Calculated properties

r²SCAN run on V8Cr2Ir (space group C2/m, #12), (40-3) surface, V8Cr2Ir termination above V8Cr2Ir finished: specific surface energy = 3.03 J/m2
r²SCAN run on Ba2Cu(BO3)2 (space group C2/m), (31-1) surface, ending in O over B finished: specific surface energy = 0.61 J/m2
r2SCAN+rVV10 run on rock-salt tin antimonide, (111) surface, a half layer of Sn termination above Sb finished: specific surface energy = 0.72 J/m2
r²SCAN run on YInO3 (space group Pnma), (121) surface, ending in O over 2 O finished: specific surface energy = 1.25 J/m2
r²SCAN run on V2Si (space group Pnma, #62), (001) surface, V termination above Si finished: specific surface energy = 2.71 J/m2
r2SCAN+U run on CrTiWO6 (space group P42nm), (110) surface, ending in O (out of 3 O) over 2 O (out of 3 O) and Cr2Ti2W2O6 finished: specific surface energy = 1.07 J/m2
r²SCAN run on CaAuSb (space group P63/mmc), (10-12) surface, ending in AuSb over 2 Ca finished: specific surface energy = 0.58 J/m2
r²SCAN run on La3NS3 (space group Pnma, #62), (001) surface, a half layer of S termination above S finished: specific surface energy = 0.51 J/m2
r²SCAN run on Mg2Pd4Ga3 (space group C2/m, #12), (20-3) surface, Ga termination above Pd finished: specific surface energy = 0.95 J/m2
r²SCAN run on o-zirconium(IV) nitride, (001) surface, N termination above N, Zr and Zr finished: specific surface energy = 2.13 J/m2
r²SCAN run on ThAl3 (space group P63/mmc, #194), (0001) surface, ThAl3 termination above ThAl3 finished: specific surface energy = 1.31 J/m2
r²SCAN run on Ca4AuSn3 (space group P4/mmm, #123), (110) surface, Ca4AuSn3 termination above Ca4AuSn3 finished: specific surface energy = 0.59 J/m2
r2SCAN+rVV10 run on HgBeTe2 (space group I-42d), (102) surface, ending in Te over Hg2Be2Te2 finished: specific surface energy = 0.39 J/m2
r2SCAN+rVV10 run on C12H8Ag2N4 (space group C2/c, #15), (100) surface, a half layer of Ag termination above N finished: specific surface energy = 0.42 J/m2
r²SCAN run on pyrochlore lanthanum hafnate (space group Fd-3m, #227), (110) surface, a half layer of LaHf termination above 2 O finished: specific surface energy = 2.09 J/m2
r²SCAN run on La6TaO12 (space group R-3, #148), (21-31) surface, O termination above O and 2 O finished: specific surface energy = 0.64 J/m2
r²SCAN run on Sc5MgCo4 (space group P4/mmm), (101) surface, ending in Co over Sc and Co finished: specific surface energy = 1.82 J/m2
r2SCAN+rVV10 run on LaPdSb2 (space group P4/nmm, #129), (100) surface, LaPdSb2 termination above LaPdSb2 finished: specific surface energy = 1.04 J/m2
r²SCAN run on BaLa2CoS5 (space group I4/mcm, #140), (101) surface, a half layer of S termination above La finished: specific surface energy = 0.74 J/m2
r²SCAN run on Li3DySb2 (space group P-3m1, #164), (01-11) surface, a half layer of Li termination above Li and Sb finished: specific surface energy = 0.55 J/m2
r²SCAN run on Mo2MnB2 (space group P4/mbm, #127), (201) surface, B termination above Mo finished: specific surface energy = 3.01 J/m2
r²SCAN run on FeNb4S8 (space group P63/mmc, #194), (0001) surface, a half layer of Fe termination above 4 S finished: specific surface energy = 0.49 J/m2
r²SCAN run on RhPdP (space group Pnma, #62), (100) surface, Pd termination above Rh finished: specific surface energy = 1.51 J/m2
r²SCAN run on Ba2MgReO6 (space group Fm-3m), (110) surface, ending in 2 O over Ba2MgReO2 finished: specific surface energy = 1.08 J/m2
r²SCAN run on Mg2Nb2O7 (space group C2/m, #12), (110) surface, O termination above O and Mg finished: specific surface energy = 0.96 J/m2
r²SCAN run on NdRu2Ge2 (space group I4/mmm, #139), (101) surface, Ge termination above Ru finished: specific surface energy = 1.94 J/m2
r²SCAN run on Na2ThF6 (space group P321), (10-11) surface, ending in half a plane of F over F and NaF finished: specific surface energy = 0.56 J/m2
r2SCAN+rVV10 run on C14H20CoCuN4O12 (space group P-1, #2), (-111) surface, H termination above H and O finished: specific surface energy = 0.21 J/m2
r2SCAN+U run on Ba3V2O7 (space group I4/mmm, #139), (112) surface, BaO termination above 2 O finished: specific surface energy = 0.85 J/m2
r²SCAN run on TiSn3O8 (space group Immm, #71), (010) surface, 2 O termination above TiSn3O4 finished: specific surface energy = 1.29 J/m2
r²SCAN run on Li2CdSiO4 (space group Pmn21, #31), (120) surface, Li termination above CdO, O and LiO2 finished: specific surface energy = 0.76 J/m2
r2SCAN+rVV10 run on KSmS2 (space group R-3m), (0001) surface, ending in half a plane of K over S finished: specific surface energy = 0.66 J/m2